DFT results

Within RPBE//rev-vdW-DF2, the reaction Ru(CO)4* → Ru(CO)3* + CO* on Ru(0001) (remark: it probably has a faster way to split; an earlier saddle may be higher; the top lies below the separated reactants or products) is found to have an activation barrier from the adsorbed reactant of -0.13 eV and an energy of the transition state relative to the gas-phase reactant of -2.25 eV.